Simulation summary

r²SCAN predicts that Pt2PdMn in P4mm, No. 99 (at the lattice parameters of MnPdCo2) has a density of electronic states g(E) within roughly 0.2 eV on either side of the Fermi level of 0.705 states/eV per atom, a spin polarization around the Fermi energy of 4.06 % and a largest local spin magnetic moment μ_spin of 3.833 μB.

GGA-PBE gives a 2D form of PtTaS4 (+3% in-plane biaxial strain) a density of electronic states g(E) within roughly 0.2 eV on either side of the Fermi level of 0.543 states/eV per atom and an average in-plane stress σ_2D (+ tensile, − compressive) of 2.316 N/m.

WC predicts that Rh3Ta in Pm-3m, No. 221 (at the lattice parameters of TaCo3) has a density of electronic states g(E) within roughly 0.2 eV on either side of the Fermi level of 0.399 states/eV per atom and a ⟨v_F⟩ of 6.790 10⁵ m/s.

GGA-PBE predicts that LaTi2S4I in P4/mmm has a density of electronic states g(E) within roughly 0.2 eV on either side of the Fermi level of 0.623 states/eV per atom, a Hill-averaged shear modulus G_H of 27.14 GPa, a Young's modulus (Voigt–Reuss–Hill average) of 70.07 GPa, a C11 of 135.6 GPa, a C12 of 63.76 GPa and a C13 of 20.19 GPa.

GGA-PBE gives rocksalt titanium mononitride in Fm-3m, No. 225 a density of electronic states g(E) within roughly 0.2 eV on either side of the Fermi level of 0.426 states/eV per atom and a ⟨v_F⟩ of 7.008 10⁵ m/s.

GGA-PBEsol gives SnHfS4 in P-4m2, No. 115 (pressure: 3 GPa) a density of electronic states g(E) within roughly 0.2 eV on either side of the Fermi level of 0.104 states/eV per atom.

r²SCAN gives GaNi6Si in P4/mmm, No. 123 (-1% strain applied along the [110] axis) a density of electronic states g(E) within roughly 0.2 eV on either side of the Fermi level of 0.890 states/eV per atom.

r2SCAN+rVV10 predicts that CoMo2 in Fm-3m, No. 225 (pressure: 3 GPa) has a density of electronic states g(E) within roughly 0.2 eV on either side of the Fermi level of 1.162 states/eV per atom and a ⟨v_F⟩ of 3.573 10⁵ m/s.